CsAgBr2 (space group Cmcm, orthorhombic) by r2SCAN+rVV10 -> bulk modulus 22 GPa